Simulation summary

Q: What does DFT-LDA give for orthorhombic ordered NiGe₀.₂₅Si₀.₇₅ (Cmc2₁)?
A: The density of states within about 0.4 eV of the Fermi level is 0.292 states/eV per atom.

Task: estimate the HISS result for tetragonal TiMo₇ (P4/mmm).
Answer: density of states within about 0.4 eV of the Fermi level 0.398 states/eV per atom

Task: estimate the GGA-PBEsol result for Au substituting for Pt in HfPtNi4 (F-43m) (1 in 4).
Answer: density of states within about 0.4 eV of the Fermi level 1.084 states/eV per atom

Task: estimate the DFT-LDA result for substitutional Se on the Te site (SeTe) in tetragonal La₅InTe₄ (I4/m) (1 in 16).
Answer: density of states within about 0.4 eV of the Fermi level 0.476 states/eV per atom

Task: estimate the GGA-PBEsol result for tetragonal Hf₂ZrNbN₄ (P4/mmm).
Answer: density of states within about 0.4 eV of the Fermi level 0.377 states/eV per atom

Task: estimate the GGA-PBEsol result for substitutional Hf on the Nb site (HfNb) in orthorhombic Ti₃NbGe₈ (C222) (1 in 4).
Answer: density of states within about 0.4 eV of the Fermi level 0.321 states/eV per atom

Q: What does GGA-PBEsol give for a neutral B interstitial in Ca2Au3Zn4Sn (P-4m2) (30-atom cell)?
A: The density of states within about 0.4 eV of the Fermi level is 0.395 states/eV per atom.

Q: What does GGA-PBEsol give for hexagonal Co₃PtNi₃ (P6₃/m)?
A: The density of states within about 0.4 eV of the Fermi level is 1.135 states/eV per atom, the spin polarisation near the Fermi level is -67.19 %, the shear modulus (Hill average) is 96.92 GPa, the Young's modulus (Hill average) is 256.1 GPa, the elastic constant C11 is 387.6 GPa and the elastic constant C12 is 181.4 GPa.

Q: What does SG4 give for substitutional Ta on the Nb site (TaNb) (site 1 of 2) in orthorhombic HfNb₃C₄ (Cmmm) (1 in 12)?
A: The density of states within about 0.4 eV of the Fermi level is 0.331 states/eV per atom.

Task: estimate the GGA-PBEsol result for substitutional Pt on the Pd site (PtPd) in hexagonal LaPdGa (P-6m2) (8.33% Pt).
Answer: density of states within about 0.4 eV of the Fermi level 0.759 states/eV per atom

Q: What does r²SCAN give for substitutional Zn on the Pt site (Zn_Pt) in L12 VPt₃ (1 in 24)?
A: The density of states within about 0.4 eV of the Fermi level is 0.806 states/eV per atom, the spin polarisation near the Fermi level is 64.02 %, the net spin moment of the cell is 12.01 μB and the largest spin moment on one atom is 1.829 μB.

Task: estimate the TM result for tetragonal CsFe₂Sb₂ (I4/mmm) (remark: doubtful: the cells may differ in a second way, such as a distortion that only some of them made, so their differences needn't come from the stated change).
Answer: density of states within about 0.4 eV of the Fermi level 0.592 states/eV per atom, spin polarisation near the Fermi level 11.27 % and largest spin moment on one atom 2.036 μB

Task: estimate the GGA-PBEsol result for monoclinic PtCu₄Ag (C2/m).
Answer: density of states within about 0.4 eV of the Fermi level 0.346 states/eV per atom and energy of mixing from PtCu5 and PtAg5 in the C2/m structure 18.41 meV/atom

Q: What does rev-vdW-DF2 give for a neutral Sb-on-Ge antisite defect (SbGe) in orthorhombic Sr₅Ge₂Sb (Fmmm) (32-atom cell)?
A: The density of states within about 0.4 eV of the Fermi level is 0.371 states/eV per atom.

Task: estimate the HSE result for substitutional W on the Zr site (WZr) (site 1 of 4) in trigonal HfZr₄MoN₆ (P3m1) (1 in 16).
Answer: density of states within about 0.4 eV of the Fermi level 0.230 states/eV per atom

Task: estimate the GGA-PBEsol result for substitutional Ge on the Al site (GeAl) in rhombohedral Hf₂RhAl₃ (R-3m) (16.7% Ge).
Answer: density of states within about 0.4 eV of the Fermi level 0.745 states/eV per atom